crystal; space group; functional; remark; formation energy [eV per atom]
Ag4IrNiAl6; P4mm, no. 99; MS-B86bl; doubtful: it includes the strain energy of another functional's geometry; -0.3
ZrAg6Al; P4/mmm, no. 123; r2SCAN meta-GGA; -; 0.0
W2MoRh; R-3m; HSE06 hybrid DFT; doubtful: it includes the strain energy of another functional's geometry; 0.3
Cu3AsCl3; Pm; revTPSS; doubtful: it includes the strain energy of another functional's geometry; -0.2
Ag4Pt; R-3m, no. 166; r2SCAN meta-GGA; -; 0.0
Zr6ZnSb2; P-62m, no. 189; r2SCAN meta-GGA; -; -0.6
AlB3N4; Amm2, no. 38; r2SCAN meta-GGA; -; -1.1
Cr3Te4; R-3, no. 148; MS1; -; -0.1
MnCuSi; Cm, no. 8; r2SCAN meta-GGA; -; -0.1
YZnPS; R-3m, no. 166; DFT-LDA; doubtful: it includes the strain energy of another functional's geometry; -1.2
Pb3Sn2Se5; I4/mmm, no. 139; DFT-LDA; doubtful: it includes the strain energy of another functional's geometry; -0.5
Cu2HgPbSeTe3; Cm, no. 8; SevenNet-0 (machine-learned potential); -; -0.2
Co2Pt2Ni3; C2/m, no. 12; DFT (PBEsol); -; -0.1
MgGaSiN3; Cc, no. 9; AM05; doubtful: it includes the strain energy of another functional's geometry; -1.1
PdAgCuS4; Imma, no. 74; MACE-MPA-0 (machine-learned potential); -; -0.1
Li5Co2S4Br; Imm2, no. 44; DFT (PBEsol); -; -1.0